Calculated properties

spinel CdAl₂O₄, +0.8% uniaxial strain along [001] / HSE06@PBE / calculated Eg: 4.4 eV
rhombohedral NiZnTi₂O₆ (space group R3) / rigid-ion Morse (force field) / mean atomic volume: 10 Å³ per atom